Crystal, Space group, Theory, Remark, Energy relative to the I4/m order [meV/atom]
ZrHfSr2O6, "P4/mbm, no. 127", PBE0, doubtful: it includes the strain energy of another functional's geometry, 0.127